Simulation summary

Task: estimate the HSE06 result for F on O's site next to interstitial F in monoclinic ZrO2 (P21/c) (charge +1, spin 1/2, on the O site with 3 Zr at a mean 2.09 Å, about C1 symmetry, nucleus: Zr with 7 O at 2.05 to 2.27 Å, 3.53 Å from the atom with the most spin) (remark: the isotropic part is numerically unsure by about 3 MHz; the isotropic part lacks core polarization).
Answer: principal ⁹¹Zr hyperfine value (smallest in size) 1.37 MHz, principal ⁹¹Zr hyperfine value (middle in size) 1.68 MHz and principal ⁹¹Zr hyperfine value (largest in size) 1.74 MHz